Calculated properties

At the r2SCAN level, an iron interstitial defect (Fe_{i}) in B-Nb2O5 (remark: this charge state isn't settled) shows a nearest-neighbour Fe–O distance, charge state +4 of 1.82 Å.

According to r2SCAN, an iron-for-aluminum substitution (Fe_{Al}) in rhombohedral LaAlO3 has a nearest-neighbour Fe–O distance, charge state +2 of 1.86 Å, a distance of the Fe atom from the lattice site, charge +2 of 0.00 Å, a nearest-neighbour Fe–O distance, charge state -1 of 2.02 Å and a distance of the Fe atom from the lattice site, charge -1 of 0.00 Å.